DFT results

formula & system & method & remark & surface energy (mean of both faces, relative to the crystal and free HCl at 0 K) [J/m²] & energy relative to the bulk monoclinic (P21/c) phase and free HCl at 0 K [meV per cation] & energy change from the bare film (per HCl taken up, negative if favorable) [eV] \\
\hline
a free-standing (100) film of 6 cation layers cut from monoclinic (P21/c) Hf0.5Zr0.5O2 & Hf and Zr in alternate planes, with 2 HCl taken up on each face per 27 Å² cell & PBEsol on r2SCAN+rVV10 geometries & not checked against measurements & -0.19 & -54.9 & -1.618 \\